Computed values

crystal & symmetry & system & theory & remark & net moment [μB/atom] \\
\hline
VReS3Se & P3m1 & on the lattice of WReS3Se & rVV10 & - & 0.1 \\
Ir$_{2}$MnAl & P4/mmm, No. 123 & - & BLYP & - & 1.1 \\
TiPdCuAu & I$\bar{4}$m2, No. 119 & - & revTPSS & - & 0.1 \\
CoIrAg & I4mm, No. 107 & on the lattice of CoNiAg & r2SCAN & - & 0.8 \\
SrCuCl4 & I4/mcm & - & PBEsol & not the ground state & 0.2 \\
VO$_{2}$ & P6$_{3}$mc, No. 186 & - & r2SCAN+D3(BJ) & - & 0.3 \\
AgMn$_{2}$InTe$_{4}$ & I$\bar{4}$2m, No. 121 & -1.5% biaxial strain in the (001) plane & r2SCAN & - & 0.0 \\
ThCr2Si2-type SmIr$_{2}$Si$_{2}$ & - & - & HSE06 & - & 1.2 \\
Pt$_{7}$Ni & Fm$\bar{3}$m, No. 225 & - & LDA & doubtful & 0.2 \\
Mn$_{3}$Rh & Pm$\bar{3}$m, No. 221 & +0.75% biaxial strain in the (001) plane & PBEsol & doubtful & 0.3 \\
Pb$_{2}$NiF$_{6}$ & P$\bar{3}$, No. 147 & - & HSE06 & - & 0.2 \\
HfW2TiO8 & Imm2 & on the lattice of HfZr2TiO8 & r2SCAN & - & 0.2 \\